Computed values

According to r²SCAN with the RPA's correction, a neutral Pd vacancy in LiPdGa2 [Fm-3m] has an energy of a vacancy of Pd with the RPA's correction of 2.11 eV.

According to r²SCAN with the RPA's correction, a neutral Pd monovacancy in Pd<sub>5</sub>Ca [P6/mmm, #191] has an energy of a vacancy of Pd with the RPA's correction of 1.22 eV.

At the r²SCAN with the RPA's correction level, a neutral Pd vacancy in L11 PdAg [R-3m] shows an energy of a vacancy of Pd with the RPA's correction of 1.69 eV.

At the r²SCAN with the RPA's correction level, a neutral Pd monovacancy in Pd<sub>5</sub>La [P6/mmm, #191] shows an energy of a vacancy of Pd with the RPA's correction of 1.22 eV.

At the r²SCAN with the RPA's correction level, a neutral Pd vacancy in Pd2Bi [I4/mmm] shows an energy of a vacancy of Pd with the RPA's correction of 0.77 eV.

According to r²SCAN with the RPA's correction, a neutral Pd monovacancy in CuPdLaSi<sub>2</sub> [I-4m2, #119] has an energy of a vacancy of Pd with the RPA's correction of 2.32 eV.

According to r²SCAN with the RPA's correction, a neutral Pd monovacancy in AgPd<sub>2</sub>Na [I4/mmm, #139] has an energy of a vacancy of Pd with the RPA's correction of 0.85 eV.

According to r²SCAN with the RPA's correction, a neutral Pd monovacancy in CsCl-type PdSc has an energy of a vacancy of Pd with the RPA's correction of 2.28 eV.

At the r²SCAN with the RPA's correction level, a neutral Pd vacancy in MoSi2-type Ti2Pd [I4/mmm] shows an energy of a vacancy of Pd with the RPA's correction of 2.33 eV.